aqueous complex formation ([Cu(H2O)6]^2+ + C10H8N2 = [Cu(C10H8N2)(H2O)4]^2+ + 2 H2O), ligand, in any protonation state: 2,2′-bipyridine / LC-ωPBE-D3(BJ)/SMD//B3LYP-D4 with no outer waters (remark: the same calculation in ωB97M-V/SMD missed its lab check; the method's mean absolute error on like measurements is 10.4 log units) / log10 of the binding constant at 25 °C: 19.2
reaction [Rh(H2O)6]³⁺ + C3H3N2⁻ ⇌ [Rh(C3H4N2)(OH)(H2O)4]²⁺ + H2O in aqueous solution, ligand, in any protonation state: pyrazole / PBE0-D3(BJ)/SMD//B3LYP-D4 with no outer waters (remark: the same calculation in ωB97M-V/SMD missed its lab check; the method's mean absolute error on like measurements is 10.0 log units) / log10 of the binding constant at 25 °C: 36.5
aqueous equilibrium [ScCl(H2O)5]²⁺ + Cl⁻ ⇌ [ScCl2(H2O)5]⁺ / ωB97M-V/SMD//B3LYP-D4 with 12 explicit outer waters (remark: this method missed its lab check; the method's mean absolute error on like measurements is 2.5 log units) / log10 of the binding constant at 25 °C: -0.4 / standard Gibbs energy of reaction at 25 °C: 2.3 kJ/mol
reaction [Rh(H2O)6]³⁺ + C6H4N3⁻ ⇌ [Rh(C6H5N3)(OH)(H2O)4]²⁺ + H2O in aqueous solution, ligand, in any protonation state: benzotriazole / ωB97M-V/C-PCM//B3LYP-D4 with no outer waters (remark: the same calculation in ωB97M-V/SMD missed its lab check) / log10 of the binding constant at 25 °C: 32.6
the aqueous equilibrium [Hg(H2O)6]²⁺ + C6H5N3 ⇌ [Hg(C6H5N3)(H2O)5]²⁺ + H2O, ligand, in any protonation state: benzotriazole / ωB97M-V/SMD//B3LYP-D4 with 12 explicit outer waters (remark: this method missed its lab check; the method's mean absolute error on like measurements is 2.5 log units) / log10 of the binding constant at 25 °C: 4.6 / standard Gibbs energy of reaction at 25 °C: -26.2 kJ/mol
the aqueous equilibrium [Rh(H2O)6]³⁺ + SO4²⁻ ⇌ [Rh(SO4)(H2O)5]⁺ + H2O, ligand, in any protonation state: sulfate / ωB97M-V/C-PCM//B3LYP-D4 with no outer waters (remark: the same calculation in ωB97M-V/SMD missed its lab check) / log10 of the binding constant at 25 °C: 33.5
the aqueous equilibrium [Pd(C3H4N2)(H2O)3]²⁺ + C3H4N2 ⇌ [Pd(C3H4N2)2(H2O)2]²⁺ + H2O, ligand, in any protonation state: imidazole / ωB97M-V/C-PCM//B3LYP-D4 with no outer waters (remark: the same calculation in ωB97M-V/SMD missed its lab check) / log10 of the binding constant at 25 °C: 15.3
the aqueous equilibrium [VO(H2O)5]²⁺ + C6H5O7³⁻ ⇌ [VO(C6H5O7)(H2O)2]⁻ + 3 H2O, ligand, in any protonation state: citrate / r²SCAN-D4/SMD//B3LYP-D4 with 12 explicit outer waters (remark: the same calculation in ωB97M-V/SMD missed its lab check; the method's mean absolute error on like measurements is 2.9 log units; a structure keeps a stray imaginary mode) / log10 of the binding constant at 25 °C: 15.4
aqueous-phase conversion of [Ir(H2O)6]³⁺ to [Ir(C2O4)(H2O)4]⁺ by uptake of C2O4²⁻ and loss of 2 H2O, ligand, in any protonation state: oxalate / r²SCAN-D4/SMD//B3LYP-D4 with 12 explicit outer waters (remark: the same calculation in ωB97M-V/SMD missed its lab check; the method's mean absolute error on like measurements is 2.9 log units) / log10 of the binding constant at 25 °C: 13.1
aqueous ligand exchange [Mg(H2O)6]²⁺ + Br⁻ → [MgBr(H2O)5]⁺ + H2O / ωB97M-V/C-PCM//B3LYP-D4 with no outer waters (remark: the same calculation in ωB97M-V/SMD missed its lab check) / log10 of the binding constant at 25 °C: 1.7
aqueous-phase conversion of [Fe(H2O)6]³⁺ to [Fe(C8H4O4)(H2O)4]⁺ by uptake of C8H4O4²⁻ and loss of 2 H2O, ligand, in any protonation state: phthalate / r²SCAN-D4/SMD//B3LYP-D4 with 12 explicit outer waters (remark: the same calculation in ωB97M-V/SMD missed its lab check; the method's mean absolute error on like measurements is 2.9 log units) / log10 of the binding constant at 25 °C: 8.6
the aqueous equilibrium [Ir(H2O)6]³⁺ + C6H5N3 ⇌ [Ir(C6H5N3)(H2O)5]³⁺ + H2O, ligand, in any protonation state: benzotriazole / r²SCAN-D4/SMD//B3LYP-D4 with no outer waters (remark: the same calculation in ωB97M-V/SMD missed its lab check; the method's mean absolute error on like measurements is 10.1 log units) / log10 of the binding constant at 25 °C: 11.3
the aqueous equilibrium [Fe(H3SiO4)(H2O)5]⁺ + H3SiO4⁻ ⇌ [Fe(H3SiO4)2(H2O)4] + H2O, ligand, in any protonation state: silicate / PBE0-D3(BJ)/SMD//B3LYP-D4 with 12 explicit outer waters (remark: the same calculation in ωB97M-V/SMD missed its lab check; the method's mean absolute error on like measurements is 3.3 log units) / log10 of the binding constant at 25 °C: 4.4
aqueous equilibrium [Ce(H2O)9]⁴⁺ + C6H5O7³⁻ ⇌ [Ce(C6H5O7)(H2O)5]⁺ + 4 H2O, ligand, in any protonation state: citrate / LC-ωPBE-D3(BJ)/SMD//B3LYP-D4 with no outer waters (remark: the same calculation in ωB97M-V/SMD missed its lab check; the method's mean absolute error on like measurements is 10.4 log units) / log10 of the binding constant at 25 °C: 47.1
ligand exchange [Zn(H2O)6]²⁺ + C2H6O7P2²⁻ ⇄ [Zn(C2H6O7P2)(H2O)4]⁰ + 2 H2O in aqueous medium, ligand, in any protonation state: 1-hydroxyethane-1,1-diphosphonate / ωB97M-V/SMD//B3LYP-D4 with 12 explicit outer waters (remark: this method missed its lab check; the method's mean absolute error on like measurements is 2.5 log units) / log10 of the binding constant at 25 °C: 6.0 / standard Gibbs energy of reaction at 25 °C: -34.3 kJ/mol
formation of [Ga(H2PO4)3(H2O)3] from [Ga(H2PO4)2(H2O)4]⁺ and H2PO4⁻ in aqueous solution with loss of H2O, ligand, in any protonation state: phosphate / LC-ωPBE-D3(BJ)/SMD//B3LYP-D4 with no outer waters (remark: the same calculation in ωB97M-V/SMD missed its lab check; the method's mean absolute error on like measurements is 10.4 log units; a structure keeps a stray imaginary mode) / log10 of the binding constant at 25 °C: 9.7